DFT results

Ti2MgB6(0001) (space group P6/mmm, no. 191); the study of adsorption in BEEF-vdW (on RPBE's structures); BEEF-vdW ensemble standard deviation of the OH adsorption energy 0.28 eV; standard deviation of the chlorine adsorption energy over the BEEF-vdW ensemble 0.22 eV; BEEF-vdW error estimate for the adsorption energy of Cl relative to that of OH 0.11 eV
Pt8Te7 (space group R3m), (0001) surface, slab: large; the study of adsorption in BEEF-vdW (on RPBE's structures); BEEF-vdW ensemble standard deviation of the OH adsorption energy 0.43 eV; BEEF-vdW ensemble standard deviation of the OOH adsorption energy 0.47 eV; BEEF-vdW ensemble standard deviation of E_ads(OH) − E_ads(OOH) 0.23 eV
Sn4Pt2Rh(0001) (space group R-3m, no. 166); the study of adsorption in BEEF-vdW (on RPBE's structures); BEEF-vdW ensemble standard deviation of the OH adsorption energy 0.26 eV; BEEF-vdW ensemble standard deviation of the OOH adsorption energy 0.38 eV; BEEF-vdW ensemble standard deviation of E_ads(OH) − E_ads(OOH) 0.18 eV
Pt13Te15(0001) (space group R3m, no. 160), slab: large; the study of adsorption in BEEF-vdW (on RPBE's structures); BEEF-vdW ensemble standard deviation of the OH adsorption energy 0.11 eV; BEEF-vdW ensemble standard deviation of the OOH adsorption energy 0.27 eV; BEEF-vdW ensemble standard deviation of E_ads(OH) − E_ads(OOH) 0.18 eV
PdSbO4 (space group P21212), (011) surface; the study of adsorption in BEEF-vdW (on RPBE's structures); BEEF-vdW ensemble standard deviation of the OH adsorption energy 0.14 eV; BEEF-vdW ensemble standard deviation of the OOH adsorption energy 0.31 eV; BEEF-vdW ensemble standard deviation of E_ads(OH) − E_ads(OOH) 0.21 eV
Rh2Bi (space group Pnma), (100) surface, slab: large; the study of adsorption in BEEF-vdW (on RPBE's structures); BEEF-vdW ensemble standard deviation of the OH adsorption energy 0.16 eV; BEEF-vdW ensemble standard deviation of the OOH adsorption energy 0.29 eV; BEEF-vdW ensemble standard deviation of E_ads(OH) − E_ads(OOH) 0.16 eV
Bi3Rh(001) (space group Pnma, no. 62), slab: large; the study of adsorption in BEEF-vdW (on RPBE's structures); BEEF-vdW ensemble standard deviation of the OH adsorption energy 0.23 eV; BEEF-vdW ensemble standard deviation of the OOH adsorption energy 0.35 eV; BEEF-vdW ensemble standard deviation of E_ads(OH) − E_ads(OOH) 0.18 eV